{"compound": "gas-phase dissociative ionization e⁻ + ZnEt(iBu) → ZnEt + iBu⁺ (rearranged) + 2 e⁻", "method": "B2GP-PLYP-D3(BJ)//ωB97X-D3(BJ)", "remark": "not checked against measurements", "thermochemical threshold energy at 0 K [eV]": 9.34}
{"compound": "Pca2_1 HfO2 (011) slab in vacuum (8 cation layers)", "system": "polar axis c, with 1 NH3 taken up on each face per 37 Å² cell", "method": "r²SCAN+rVV10", "remark": "not checked against measurements; it may have no barrier to the lower form; only metastable", "mean bond length of OH bound to 2 cations (at the polarization's negative face) [Å]": 2.19, "mean Bader charge of OH bound to 2 cations (at the polarization's negative face) [e]": -0.70}
{"compound": "4H-SiC", "system": "vacancy–As complex (v_Si–As_Si), 4H polytype, charge -2, spin 1/2, on the quasi-cubic site of Si and the quasi-cubic site of Si, about C1 symmetry, nucleus: C with 4 Si at 1.88 to 1.90 Å, 2.91 Å from the atom with the most spin", "method": "DD-PBE0 on HSE06 geometries", "isotropic ¹³C hyperfine coupling a [MHz]": 14.7, "axial ¹³C hyperfine coupling b (A∥ = a + 2b) [MHz]": 5.71, "net spin on the atom (in its Voronoi cell) [electrons]": 0.049}
{"compound": "zinc-blende InAs", "space_group": "F-43m", "system": "C on In's site, charge +1, no free-carrier scattering, 1e20 defects/cm³", "method": "r²SCAN + T-matrix and Boltzmann transport", "remark": "this method missed its lab check on dopants that give free carriers; the host's gap nearly or wholly closes in this functional", "mean phonon-defect scattering rate from the mass change alone (0.5 THz) [ns⁻¹]": 0.048, "mean phonon-defect scattering rate from the mass change alone (1 THz) [ns⁻¹]": 0.95, "mean phonon-defect scattering rate from the mass change alone (1.5 THz) [ns⁻¹]": 8.6, "mean phonon-defect scattering rate from the mass change alone (2 THz) [ns⁻¹]": 46}
{"compound": "wet-etch step in which aqueous H2F3⁻ breaks the Si-O bond of the SiO2 cluster model Si(OH)2F-OSi(OH)3", "system": "3 further explicit waters, etchant at 1 mol/L, associative path", "method": "ωB97M-V/C-PCM//B3LYP-D4", "remark": "this method missed its lab check; the change with temperature is unreliable", "log10 of the Eyring rate per bond in s⁻¹ (80 °C, 1 mol/L of etchant)": 6.9}
{"compound": "the reaction CCCCC* → CCC* + C2* on Ir(111)", "method": "r²SCAN+rVV10//rev-vdW-DF2", "remark": "not checked against measurements", "reaction energy (each species adsorbed separately) [eV]": 0.11}
{"compound": "rearranged surface-fluorinated wz-ZnO(10-10) slab bearing F, with HF adsorbed at an areal density of 0.7 nm⁻²", "system": "1.34 nm² cell", "method": "r²SCAN+rVV10", "remark": "a rebuilt layer, which a real surface needn't reach", "mean Bader charge before the modification (surface Zn bonded to 1 F of the added atoms) [e]": 1.36, "mean Bader charge after the modification (surface Zn bonded to 1 F of the added atoms) [e]": 1.40, "mean length of the intact back bonds to F, O before the modification (surface Zn bonded to 1 F of the added atoms) [Å]": 1.957, "mean length of the intact back bonds to F, O after the modification (surface Zn bonded to 1 F of the added atoms) [Å]": 2.029}
{"compound": "RhH(PF3)4* dissociation into RhH(PF3)3* and PF3* on P-precovered Rh(111) (5.1 P/nm²)", "system": "1.57 nm² cell", "method": "harmonic transition-state theory on r²SCAN+rVV10//rev-vdW-DF2", "remark": "the same calculation in rev-vdW-DF2 missed its lab check on clean surfaces' barriers; the slab's lower magnetic state isn't used", "log10 of the forward rate constant in s⁻¹ (200 °C)": 2.4, "log10 of the forward rate constant in s⁻¹ (300 °C)": 4.3, "log10 of the forward rate constant in s⁻¹ (400 °C)": 5.7, "log10 of the reaction probability per collision from the gas (300 °C)": -7.7}
{"compound": "clean Si(111)-(2×2) adatom reconstruction", "system": "reaction SiH3CH3(g) → SiH2CH3* + H* (dissociative adsorption; SiH2CH3 goes to the Si rest atom and H to the Si adatom) at an adatom and the nearest rest atom (bare Si and bare Si), 1.54 nm² cell", "method": "r²SCAN+rVV10", "Si-Si distance at the transition state (a bond that the reaction forms) [Å]": 2.68, "H-Si distance at the transition state (a bond that the reaction forms) [Å]": 1.89, "Si-H distance at the transition state (a bond that the reaction breaks) [Å]": 1.67, "lower bound on the transition state's imaginary frequency [cm-1]": 264}
{"compound": "TiN", "space_group": "Fm-3m, #225", "system": "under a constant hydrostatic pressure of 8 GPa, in tension along [111], other stresses relaxed, stress and strain counted from the hydrostatic state", "method": "r²SCAN", "volume change (at 15% tensile strain) [%]": 8.3, "volume change (at 17.5% tensile strain) [%]": 9.9}
{"compound": "non-crystalline InGaZnO4 formed by cooling at 3 kelvin per picosecond", "system": "O atom (bonded to 1 In and 3 Zn at 1.90 to 2.32 Å), defect-free, quenched sample 3", "method": "r²SCAN with semicore states", "remark": "such values missed their lab check; a learned potential made the glass", "quadrupole coupling C_Q of ¹⁷O [MHz]": -1.40}
{"compound": "amorphous Ga-Zn-O with Ga:Zn = 1:2", "system": "Zn atom (bonded to 4 O; 3.85 Å from the defect) at an O vacancy holding one H (charge +1; as H on metal; the missing O was bonded to 2 Ga and 1 Zn; nearest metals Ga at 1.7 Å, Zn at 2.9 Å, Ga at 3.0 Å, Zn at 3.4 Å and Zn at 3.4 Å)", "method": "r²SCAN", "remark": "such values missed their lab check; a learned potential made the glass; the sign means little, as η is near 1", "quadrupole coupling C_Q of ⁶⁷Zn [MHz]": -20.0, "field-gradient asymmetry η": 0.98}